DFT results

Crystal, Space group, System, Functional, Result
CaPt4Si2, P42/mnm, "neutral Pt vacancy, 28-atom cell", DFT-PBEsol, density of electronic states g(E) within roughly 0.4 eV on either side of the Fermi level 0.398 states/eV per atom
tetragonal Ge3Ir4MgSr2, P-4m2, "H_i[0], 30-atom cell", DFT-r2SCAN, density of electronic states g(E) within roughly 0.4 eV on either side of the Fermi level 0.343 states/eV per atom
AgCuIn4, Cccm, -, DFT (LDA), density of electronic states g(E) within roughly 0.4 eV on either side of the Fermi level 0.363 states/eV per atom
MgNi5AsP, C2/c, -, DFT-HSE06, density of electronic states g(E) within roughly 0.4 eV on either side of the Fermi level 0.381 states/eV per atom; formation energy referenced to the Immm phases of MgNi5P2 and MgNi5As2 5.463 meV/atom
Hf3Ta2NbC6, P-3m1, -, DFT-HSE06, density of electronic states g(E) within roughly 0.4 eV on either side of the Fermi level 0.227 states/eV per atom
tetragonal Ni5SiTi, P4/mmm, "Fe_Ni (12-fold site), 1 in 20", optB86b-vdW, density of electronic states g(E) within roughly 0.4 eV on either side of the Fermi level 0.433 states/eV per atom
rhombohedral AlCo3Y2, R-3m, -, DFT-r2SCAN, density of electronic states g(E) within roughly 0.4 eV on either side of the Fermi level 1.015 states/eV per atom
hexagonal Cu3Si2Sr, P63/mmc, -, optPBE-vdW, density of electronic states g(E) within roughly 0.4 eV on either side of the Fermi level 0.369 states/eV per atom
BaMg7Al5, Cm, "neutral Al vacancy (next to 3 Al and 7 Mg), 26-atom cell", DFT-HSE06, density of electronic states g(E) within roughly 0.4 eV on either side of the Fermi level 0.319 states/eV per atom
hexagonal Mg5Ni, P-62m, "V_Mg[0] (next to 9 Mg and 3 Ni), 36-atom cell", DFT-HSE06, density of electronic states g(E) within roughly 0.4 eV on either side of the Fermi level 0.363 states/eV per atom
LaNiSiN, P4/nmm, "neutral Ni vacancy, 32-atom cell", DFT-r2SCAN, density of electronic states g(E) within roughly 0.4 eV on either side of the Fermi level 0.407 states/eV per atom
tetragonal InMg2Rh4Ti, P4/mmm, "Si_In, 1 in 4", DFT-PBEsol, density of electronic states g(E) within roughly 0.4 eV on either side of the Fermi level 0.258 states/eV per atom